{"formula": "Cu2GeSSe2", "sg": "Cmc21", "xc": "HSE06", "lattice parameter a [Å]": 11.68, "b [Å]": 6.716, "lattice parameter c [Å]": 6.351, "density [g/cc]": 5.198, "mean nearest-neighbour distance [Å]": 2.313, "minimum first-shell coordination distance d_min of Cu [Å]": 2.307}